Simulation summary

| crystal | symmetry | method | E_f [eV atom⁻¹] |
|---|---|---|---|
| Bi₂TeSeS | R3m, no. 160 | r2SCAN+rVV10 | -0.37 |
| AlGeTe | R-3m | r2SCAN+rVV10 | -0.33 |
| BaSnP₂S₆ | Pc, no. 7 | r2SCAN+rVV10 | -0.91 |
| LiCa₂CuP₂ | Pnma, no. 62 | r2SCAN meta-GGA | -1.06 |
| hexagonal Y₂O₂S | P-3m1, no. 164 | HSE06 hybrid DFT | -3.38 |
| YNiH₄ | Cmcm, no. 63 | r2SCAN meta-GGA | -0.54 |
| Ga(NH2)F2 | C2/m | HSE06+D3 | -1.53 |
| Y₂Th₂SbAs₃ | R-3m, no. 166 | r2SCAN meta-GGA | -1.59 |
| CeRu₃Si₂ | P6/mmm, no. 191 | r2SCAN meta-GGA | -0.69 |
| ZrNb₂O₆F₂ | Cm, no. 8 | r2SCAN+rVV10 | -3.24 |
| BaSn₂P₂ | R-3m, no. 166 | r2SCAN meta-GGA | -0.59 |
| Ba₄Zn₅As₂O₆ | I4/mmm, no. 139 | r2SCAN meta-GGA | -1.74 |